Computed values

LAK on r²SCAN geometries run on amorphous InGaZnO4 of low density (5.24 g/cm³), In atom (bonded to 5 O; 3.53 Å from the defect) at an O vacancy holding one H (charge +1; as H on metal; the missing O was bonded to 1 In, 1 Ga and 1 Zn; nearest metals Zn at 1.8 Å, In at 2.0 Å, Ga at 2.8 Å, Zn at 3.0 Å and Zn at 3.3 Å) (remark: such values missed their lab check, which had only other elements; a learned potential made the glass; the structure isn't a minimum in HSE06) finished: ¹¹⁵In nuclear quadrupole coupling constant (C_Q) = -135 MHz